| crystal | symmetry | case | functional | remark | result |
|---|---|---|---|---|---|
| ilmenite-type LiNbO3 | - | uniaxially strained by +2.25% along [1-100], zero transverse strain | PET-OMat-S (machine-learned potential) | - | E_strain 3.406 meV atom⁻¹; applied uniaxial stress (σ > 0 for tension) 4.104 GPa |
| RuIrNi3Al5 | P4mm | +3% biaxial strain in the (001) plane | DFT (r2SCAN) | doubtful | E_strain 14.67 meV atom⁻¹ |
| Hf3ZrSb2As2 | P-3m1 | biaxially strained by +3% in the (10-10) plane, cell otherwise fixed | PET-OMAD-S (machine-learned potential) | - | E_strain 28.73 meV atom⁻¹; average of the two in-plane principal stresses (tension taken as positive) 6.826 GPa |
| SiSn | P3m1 | -1.5% equibiaxial strain in (0001) | GFN1-xTB (tight binding) | - | E_strain 4.103 meV atom⁻¹; average of the two in-plane principal stresses (tension taken as positive) -1.620 GPa |
| MgGa2SnN4 | Pmm2 | -1.2% axial strain in the [010] direction | SevenNet-l3i5 (machine-learned potential) | - | E_strain 1.133 meV atom⁻¹; applied uniaxial stress (σ > 0 for tension) -2.334 GPa |
| Ga2SeTe2 | Imm2 | +1.5% axial strain in the [100] direction | DFT-PBEsol | - | E_strain 1.165 meV atom⁻¹; applied uniaxial stress (σ > 0 for tension) 0.920 GPa |
| tetragonal CaTiO3 | I4/mcm | +1.6% axial strain in the [100] direction | PET-OMAD-S (machine-learned potential) | - | E_strain 2.034 meV atom⁻¹; applied uniaxial stress (σ > 0 for tension) 3.653 GPa |
| LiNbIrAl | P-42m | biaxially strained by +1.6% in the (100) plane, cell otherwise fixed | PET-MAD-S 1.6 (machine-learned potential) | - | E_strain 7.257 meV atom⁻¹; average of the two in-plane principal stresses (tension taken as positive) 4.771 GPa |
| Fe5Ge | P-3m1 | +0.5% biaxial strain in the (11-20) plane | PET-OMat-S (machine-learned potential) | - | E_strain 0.511 meV atom⁻¹; average of the two in-plane principal stresses (tension taken as positive) 1.383 GPa |
| Nb4VRh5 | P4/mmm | +0.75% equibiaxial strain in (001) | DFT-PBEsol | doubtful | E_strain 1.891 meV atom⁻¹ |
| GeI3 | R-3 | +3% equibiaxial strain in (10-10) | PET-OMAD-S+D3(BJ) (machine-learned potential) | - | E_strain 4.906 meV atom⁻¹; average of the two in-plane principal stresses (tension taken as positive) 0.660 GPa |
| GaB3N2P2 | - | free-standing 2D crystal, -1% in-plane uniaxial strain perpendicular to the shortest lattice vector | GFN1-xTB (tight binding) | - | E_strain 1.008 meV atom⁻¹; uniaxial stress (tension positive) -1.573 N/m |
| Pb3CdSnTe5 | R3m | biaxially strained by +1.6% in the (0001) plane, cell otherwise fixed | PET-OMAD-S (machine-learned potential) | - | E_strain 4.379 meV atom⁻¹; average of the two in-plane principal stresses (tension taken as positive) 1.342 GPa |
| Lu3ScSb4 | Pm-3m | -3% uniaxial strain along [111] | PET-OMAD-S+D3(BJ) (machine-learned potential) | - | E_strain -0.448 meV atom⁻¹; applied uniaxial stress (σ > 0 for tension) 0.187 GPa |
| Ti2WAl2 | C2/m | +2.4% equibiaxial strain in (001) | PET-OMat-S (machine-learned potential) | - | E_strain 14.66 meV atom⁻¹; average of the two in-plane principal stresses (tension taken as positive) 5.827 GPa |
| MnGa4 | Im-3m | +4.5% shear deformation between [110] and [001] | HISS | not the ground state; doubtful | E_strain 4.617 meV atom⁻¹; shearing stress 1.694 GPa |
| Sc3Ru2Ga | P4/mmm | +2% biaxial strain in the (001) plane | MACE-MPA-0 (machine-learned potential) | - | E_strain 9.338 meV atom⁻¹; average of the two in-plane principal stresses (tension taken as positive) 4.212 GPa |
| TiNb2TaC4 | P2/m | +1.2% shear deformation between [100] and [010] | MACE-MPA-0 (machine-learned potential) | - | E_strain 0.986 meV atom⁻¹; shearing stress 2.385 GPa |
| monoclinic benzene (C6H6) | - | biaxially strained by +3% in the (001) plane, cell otherwise fixed | r2SCAN+D3(BJ) | - | E_strain 0.852 meV atom⁻¹; average of the two in-plane principal stresses (tension taken as positive) 0.442 GPa |
| Cd4SSe2Te | P-4m2 | +1% axial strain in the [001] direction | PET-OMAD-S+D3(BJ) (machine-learned potential) | - | E_strain 0.182 meV atom⁻¹; applied uniaxial stress (σ > 0 for tension) 0.217 GPa |
| Sc5Ge3 | P63/mcm | -1.5% equibiaxial strain in (0001) | r2SCAN+SOC | - | E_strain 7.162 meV atom⁻¹; average of the two in-plane principal stresses (tension taken as positive) -3.925 GPa |
| A15 Ta3Au | Pm-3n | -1% biaxial strain in the (111) plane | PET-OMat-S (machine-learned potential) | - | E_strain 1.361 meV atom⁻¹; average of the two in-plane principal stresses (tension taken as positive) -1.255 GPa |
| Fe5Co2Ni | Cmm2 | +2% axial strain in the [100] direction | PET-OMat-S (machine-learned potential) | - | E_strain 0.880 meV atom⁻¹; applied uniaxial stress (σ > 0 for tension) 1.190 GPa |
| wolframite-type MgWO4 | - | +0.75% axial strain in the [100] direction | PET-OMAD-S+D3(BJ) (machine-learned potential) | - | E_strain 0.288 meV atom⁻¹; applied uniaxial stress (σ > 0 for tension) 1.148 GPa |
| wolframite-type NiMoO4 | - | +0.8% axial strain in the [010] direction | SevenNet-0 (machine-learned potential) | - | E_strain 0.218 meV atom⁻¹; applied uniaxial stress (σ > 0 for tension) 0.839 GPa |
| Sr4Ti3O10 | I4/mmm | +1.5% shear deformation between [110] and [001] | rigid-ion Morse (force field) | - | E_strain 0.653 meV atom⁻¹; shearing stress 1.087 GPa |
| Ag15P4S16Cl3 | I-43d | +1.5% equibiaxial strain in (110) | PET-OMAD-S (machine-learned potential) | doubtful: the cells may differ in a second way, such as a distortion that only some of them made, so their differences needn't come from the stated change | E_strain 0.159 meV atom⁻¹; average of the two in-plane principal stresses (tension taken as positive) 0.517 GPa |
| PdNi2B | Cmcm | +1% equibiaxial strain in (001) | MACE-MPA-0 (machine-learned potential) | - | E_strain 1.616 meV atom⁻¹; average of the two in-plane principal stresses (tension taken as positive) 2.418 GPa |
| Zr8Rh2FeNi | P4212 | -0.75% equibiaxial strain in (001) | MACE-MPA-0 (machine-learned potential) | - | E_strain 1.358 meV atom⁻¹; average of the two in-plane principal stresses (tension taken as positive) -1.490 GPa |
| davemaoite (CaSiO3) | Pm-3m | uniaxially strained by -4.5% along [001], zero transverse strain | PET-OMat-S (machine-learned potential) | - | E_strain 23.52 meV atom⁻¹; applied uniaxial stress (σ > 0 for tension) -19.14 GPa |
| RuCo2Ni | Cm | biaxially strained by +4.5% in the (010) plane, cell otherwise fixed | PET-OMat-S (machine-learned potential) | - | E_strain 57.01 meV atom⁻¹; average of the two in-plane principal stresses (tension taken as positive) 16.28 GPa |
| TiZr2S5Se | Cm | -2.25% biaxial strain in the (001) plane | PET-OMAD-S+D3(BJ) (machine-learned potential) | - | E_strain 6.285 meV atom⁻¹; average of the two in-plane principal stresses (tension taken as positive) -2.393 GPa |